{"formula": "monoclinic hafnia", "sg": "No. 14", "case": "Y_{Hf}-Y_{Hf} pair, charge -1, spin 1/2, about C1 symmetry, nucleus: Hf with 7 O at 2.04 to 2.26 Å, 3.89 Å from the atom with the most spin", "xc": "PBEsol on HSE06 geometries", "remark": "a lower, rearranged state exists; the isotropic part lacks core polarization", "¹⁷⁷Hf Fermi contact hyperfine interaction [MHz]": -3.98, "axial part (A∥ − A_iso)/2 of the ¹⁷⁷Hf hyperfine tensor [MHz]": -0.08}
{"formula": "ordered Hf0.5Zr0.5O2", "sg": "No. 7", "case": "V_{O}-C_{O} pair, polar orthorhombic phase, Hf and Zr in alternate (001) planes, charge -1, spin 1/2, on the O site with 1 Hf and 2 Zr at a mean 2.11 Å and the O site with 2 Hf and 2 Zr at a mean 2.19 Å, about C1 symmetry, nucleus: Hf with 6 O at 2.09 to 2.29 Å and 1 C at 2.15 Å, 6.35 Å from the atom with the most spin", "xc": "r2SCAN on HSE06 geometries", "remark": "this charge is never the stable one; the isotropic part lacks core polarization", "¹⁷⁷Hf Fermi contact hyperfine interaction [MHz]": 42.0, "axial part (A∥ − A_iso)/2 of the ¹⁷⁷Hf hyperfine tensor [MHz]": 1.46}